OH-terminated SiO2(101) (α-cristobalite, single silanols, 4.9 OH nm⁻²), etch step (*O)3Hf(OH) + HF(g) + H2O(g) → (*O)3HfF + H2O(g) + H2O(g) (HF replacing OH, with H2O as the proton's relay; Hf in place of the reacting Si atom), supercell cross-section 1.63 nm²
functional: r2SCAN+rVV10
remark: the saddle may be that of another motion
zero-point correction to the activation barrier (from an intermediate): -0.04 eV
zero-point correction to the transition-state energy (relative to the separated reactants): 0.21 eV

clean Ru(0001) surface, one impact of a neutral 25 eV F atom, arriving at 90° to the surface plane, directed at a point 0.1 Å from the highest ruthenium atom, line of approach 0.10 Å from top Ru and 1.48 Å from Ru 2.0 Å down from the top, target at 0 K
functional: r2SCAN molecular dynamics
remark: one trajectory, not a mean
kinetic energy of the atoms that stay (at the run's end, after 132 fs): 5.39 eV
gain in potential energy (at the run's end, after 132 fs): 7.96 eV
energy carried off by the damping that stands for the surrounding solid (at the run's end, after 132 fs): 0.50 eV

hydroxylated monoclinic ZrO2(-111) with 4.5 bridging OH nm⁻², reaction O-H* + HfCl4 → O-HfCl3* + HCl at a full inhibitor layer of aniline (bound by aniline + OH* → C6H6N* + H2O; 2.3 per nm²), less one molecule per cell,, at a gas pressure of 10 Pa, in a 1.33 nm² simulation cell
functional: transition-state theory on rev-vdW-DF2//r2SCAN+rVV10
remark: not checked against measurements; from a constrained structure, not a true saddle; the true top may be higher; with estimated vibrations
Arrhenius activation energy of the reaction from the adsorbed state (250 °C): 0.81 eV
log10 of the rate constant of the reaction from the adsorbed state in s⁻¹ (250 °C): 5.3
log10 of the reaction probability per collision (250 °C): 0.0

Cl-terminated Si(001)-(2×1) stepped surface whose SB step edges are rebonded, reaction GeH2(g) + Cl* → GeH2Cl* (insertion in a surface bond) at a surface Si atom that is rebonded to a step, periodic surface cell, 4.73 nm²
functional: r2SCAN+rVV10
remark: not checked against measurements
activation barrier (from the adsorbed state): 1.20 eV
transition-state energy (relative to the separated reactants): -0.11 eV
reverse barrier: 1.91 eV

amorphous InGaZnO4 with a low mass density of 5.24 g cm⁻³, In atom (with a share of the trapped electrons; neighbours O at 2.11, 2.12 and 2.18 Å; nearest metal In at 2.67 Å; 2.66 Å from the defect) at interstitial H (charge -1; as a hydroxyl; nearest metals Ga at 2.6 Å, In at 2.7 Å, In at 2.7 Å, In at 2.9 Å and Zn at 3.0 Å)
functional: DFT-r2SCAN
remark: a learned potential made the glass; metals trap two of the electrons, and in HSE06 such forms are almost never as stable as charge +1; includes a lasting rearrangement of the glass
gain of s electrons in the atom's sphere (relative to the same atom without the defect): 0.16

hexagonal VSi2 (space group P6_222, No. 180), N_i center
functional: r2SCAN + defect scattering theory
remark: not checked against measurements; only the initial slope, as a whole at.% may add far less
residual resistivity in the dilute limit (averaged over directions): 54.6 μΩ cm per at.%
residual resistivity in the dilute limit (along a): 65.7 μΩ cm per at.%
residual resistivity in the dilute limit (along c): 32.5 μΩ cm per at.%

Cr/1H-MoS2 monolayer with one upper-face S monovacancy (one Cr atom, no substrate), binding site reached from above, in-plane periodic sheet, 80 atoms per cell excluding the adatom
functional: HSE06+rVV10 on r2SCAN+rVV10 geometries
highest filled level relative to the vacuum (on the atom's side): -5.72 eV
lowest empty level relative to the vacuum (on the atom's side): -4.59 eV

SiHI2 adsorbed on Si-terminated tetragonal MoSi2(112) precovered with 12.1 O per nm², 1.24 nm² cell
functional: rev-vdW-DF2
remark: this method missed its lab check on clean surfaces; the surface itself rearranges; an adsorbed state may be short-lived; the layer has a lower arrangement that the search missed; may include a further rebuilding of the surface
change in adsorption energy from the clean surface (positive if weaker): 0.57 eV